Computed values

ωB97M-V/SMD//B3LYP-D4 predicts that the fourth transition state in the aqueous oxidation of the Ga-As bond of GaCl2(H2O)-AsH2 (a cluster model of GaAs) by Br2 (3 further explicit waters, etchant at 1 mol/L, multistep oxidation; at this point: Ga-Br forms and As-Br breaks) has a Wiberg bond index of the Ga–As bond to the leaving group of 0.65, an IAO charge on the central Ga atom of 0.76 e, an IAO partial charge of the leaving arsenic atom of 0.76 e and a WBI(Ga–Br, forming) of 0.39.
ωB97M-V/SMD//B3LYP-D4 predicts that the intermediate in the aqueous cleavage of the Ga-As bond of Ga(OH)2(H2O)-AsH2 (a cluster model of GaAs) by OH⁻ (no further explicit waters, etchant at 1 mol/L, hydrolysis; at this point: with the bond broken and no new group other than water on the metal) has a Wiberg bond index of the Ga–As bond to the leaving group of 0.04, an IAO charge on the central Ga atom of 1.36 e and an IAO partial charge of the leaving arsenic atom of -0.60 e.
ωB97M-V/SMD//B3LYP-D4 gives the third transition state (TS3) in the mechanism by which HF breaks the Ga–As bond of GaCl$_2$(H$_2$O)-AsH$_2$ (a cluster representing GaAs) in water (3 further explicit waters, etchant at 1 mol/L, a path on which the metal first binds the new group; at this point: Ga-As breaks) a Wiberg bond index of the Ga–As bond to the leaving group of 0.26, an IAO charge on the central Ga atom of 1.01 e and an IAO partial charge of the leaving arsenic atom of 0.21 e.
ωB97M-V/SMD//B3LYP-D4 predicts that the second transition state of Ga-As bond breaking during aqueous etching of GaAs with HCl (modeled by the Ga(OH)$_2$(H$_2$O)-AsH$_2$ cluster) (3 further explicit waters, etchant at 1 mol/L, its parts already together, direct path with no adduct; at this point: Ga-Cl forms and Ga-As breaks) has a Wiberg bond index of the Ga–As bond to the leaving group of 0.65, an IAO charge on the central Ga atom of 1.12 e, an IAO partial charge of the leaving arsenic atom of 0.39 e and a WBI(Ga–Cl, forming) of 0.28.
ωB97M-V/SMD//B3LYP-D4 gives the GaAs model cluster Ga(OH)$_2$(H$_2$O)-AsH$_2$ at the first transition state of its gallium–arsenic bond cleavage by H$_3$PO$_4$ in aqueous medium (2 further explicit waters, etchant at 1 mol/L, a path on which the metal first binds the new group; at this point: Ga-O forms) a Wiberg bond index of the Ga–As bond to the leaving group of 1.01, an IAO charge on the central Ga atom of 1.04 e, an IAO partial charge of the leaving arsenic atom of -0.07 e and a WBI(Ga–O, forming) of 0.12.
ωB97M-V/SMD//B3LYP-D4 predicts that the second saddle point along the reaction coordinate for Ga–As cleavage by OH⁻ in water (GaAs modeled as a Ga(OH)$_2$(H$_2$O)-AsH$_2$ cluster) (2 further explicit waters, etchant at 1 mol/L, hydrolysis; at this point: H transfer) has a Wiberg bond index of the Ga–As bond to the leaving group of 0.03, an IAO charge on the central Ga atom of 1.34 e and an IAO partial charge of the leaving arsenic atom of -0.44 e.
ωB97M-V/SMD//B3LYP-D4 predicts that the sixth intermediate in the aqueous oxidation of the Ga-As bond of GaCl2(H2O)-AsH2 (a cluster model of GaAs) by Br2 (3 further explicit waters, etchant at 1 mol/L, multistep oxidation; at this point: with the bond whole and a new group other than water on the metal after the oxidant has split) has a Wiberg bond index of the Ga–As bond to the leaving group of 0.67, an IAO charge on the central Ga atom of 0.61 e, an IAO partial charge of the leaving arsenic atom of 0.66 e and a Wiberg bond index of the newly formed Ga–Br bond of 0.90.
ωB97M-V/SMD//B3LYP-D4 gives Ga(OH)$_2$(H$_2$O)-AsH$_2$ in water (unreacted, with the bond to be attacked shown as a dash) a Wiberg bond index of the Ga–As bond to the leaving group of 0.95, an IAO charge on the central Ga atom of 1.08 e, an IAO partial charge of the leaving arsenic atom of -0.14 e, an orbital energy of the HOMO of -8.891 eV and a LUMO energy (may be a diffuse state) of 0.555 eV.
ωB97M-V/SMD//B3LYP-D4 predicts that the second transition state in the aqueous oxidation of the Ga-As bond of Ga(OH)2(H2O)-AsH2 (a cluster model of GaAs) by H2O2 (4 further explicit waters, etchant at 1 mol/L, multistep oxidation; at this point: 2 H transfers) has a Wiberg bond index of the Ga–As bond to the leaving group of 0.71, an IAO charge on the central Ga atom of 1.15 e and an IAO partial charge of the leaving arsenic atom of 0.85 e.
ωB97M-V/SMD//B3LYP-D4 predicts that TS2 (Ga–As hydrolysis by H2O, GaAs model cluster Ga(OH)$_2$(H$_2$O)-AsH$_2$, aqueous phase) (4 further explicit waters, in pure water, hydrolysis; at this point: Ga-As breaks) has a Wiberg bond index of the Ga–As bond to the leaving group of 0.25, an IAO charge on the central Ga atom of 1.28 e and an IAO partial charge of the leaving arsenic atom of 0.21 e.
ωB97M-V/SMD//B3LYP-D4 gives the second intermediate in the aqueous cleavage of the Ga-As bond of Ga(OH)2(H2O)-AsH2 (a cluster model of GaAs) by acetic acid (3 further explicit waters, etchant at 1 mol/L, a path on which the metal first binds the new group; at this point: with the bond whole and a new group other than water on the metal) a Wiberg bond index of the Ga–As bond to the leaving group of 0.41, an IAO charge on the central Ga atom of 1.23 e and an IAO partial charge of the leaving arsenic atom of 0.28 e.
ωB97M-V/SMD//B3LYP-D4 gives the second intermediate in the aqueous oxidation of the Ga-As bond of GaCl2(H2O)-AsH2 (a cluster model of GaAs) by Br2 (3 further explicit waters, etchant at 1 mol/L, multistep oxidation; at this point: with the bond whole and no new group other than water on the metal after the oxidant has split) a Wiberg bond index of the Ga–As bond to the leaving group of 0.71, an IAO charge on the central Ga atom of 0.85 e and an IAO partial charge of the leaving arsenic atom of 0.90 e.